Simulation summary

According to r²SCAN+rVV10, the reaction Ru(EtCp)2 → C14H17Ru* + H* (by C-H scission; Ru(EtCp)2 = bis(ethylcyclopentadienyl)ruthenium) at a full inhibitor layer of pyrrole (bound by pyrrole → C4H4N* + ½ H2; 4.0 per nm²) on bare copper(111) (in-plane cell area 1.48 nm²) has a transition-state Bader charge of the reacting Cu atom of 0.07 e, a transition-state Bader charge of the reacting C atom of -0.02 e and a transition-state Bader charge of the reacting H atom of -0.26 e.